Simulation summary

crystal, case, method, remark, result, expt.
Si, "Pt at a substitutional site, total spin moment of 0 μB in the +2 charge state and 1 μB in the +1 charge state", HISS, this method missed its lab check, (2+/+) charge transition level above the VBM 0.09 eV; (2+/+) charge transition level below the CBM 1.33 eV, "Si (Fd-3m): defect level above the valence band = 70 meV (for Pt, double donor, ++/+, approximate), defect level above the valence band = 0.08 eV (single crystal, for Pt, double donor, substitutional, average of measurements, DLTS)"
Mo(110) with 0.9 F per nm² on its terrace, "etch step *MoF5 + *F → MoF6(g) (the Mo is an adatom, and takes F from the terrace), 1.12 nm² cell", r2SCAN+rVV10, not checked against measurements; the initial surface has a lower form, "ΔE_rxn (to separated products) 5.22 eV; reaction energy, final state the adsorbed product in its most stable form found 1.83 eV", -
clean TiN(100) slab, "C atom (bonded to H, C and N; 4.3 Å above the adsorbate-free surface's top heavy atom) of intact adsorbed imidazole, adsorption density 0.86 nm⁻²", PBEsol ΔSCF on r2SCAN+rVV10 geometries, "not checked against measurements; the hole is probably overscreened in this small cell; a charge-transfer final state, so the main line may lie higher", "core-level C 1s binding-energy shift (relative to C bonded to H, C and N in gaseous imidazole, 1.37 and 1.37 Å from its heavy neighbours, after adding the adsorbate-free surface's work function) -1.95 eV", -
low quartz (SiO2), "O vacancy adjacent to P substituting for Si, charge 0, spin 1/2, about C1 symmetry, nucleus: Si with 3 O at 1.64 Å, with the most spin", DD-PBE0 on HSE06 geometries, the isotropic part lacks core polarization, isotropic hyperfine constant a(²⁹Si) -1009 MHz; anisotropic part b of the silicon-29 hyperfine interaction (where A∥ = a + 2b) -42.4 MHz, -
CH3N(CH3)CHCH2 adsorbate on a Ni/Si-terminated NiSi(010) slab (bulk axes b < a < c), -, rev-vdW-DF2, this method missed its lab check, "Ead (negative = bound) -2.05 eV; ΔE_form with CH4, NH3 and H2 gases as the energy reference 2.37 eV", -
gas-phase reaction InH2⁻ → InH + H⁻, -, ωB97M-V//ωB97X-D3(BJ), not checked against measurements, ΔE_diss(0 K) 2.05 eV, -
oxygen vacancy in 3:1:2 amorphous In-Ga-Zn oxide (In:Ga:Zn cation ratio), "number of atoms: 168, sample index: 6", HSE06 + transition-state theory with r2SCAN prefactors, a learned potential made the glass; not checked against measurements; corrected for the glass's own relaxation; a lower path may be missing, "activation energy Ea for diffusion of the defect with charge +2 between 100 and 400 °C 1.45 eV; base-10 logarithm of the diffusivity prefactor D0 in cm²/s in the +2 charge state, 100–400 °C -1.0", -
the gas-phase dissociative ionization e⁻ + GaMe2(NHMe) → GaMe(NHMe) + CH3⁺ + 2 e⁻, -, ωB97M-V//ωB97X-D3(BJ), not checked against measurements, thermodynamic energy threshold E_thr at 0 K 13.02 eV, -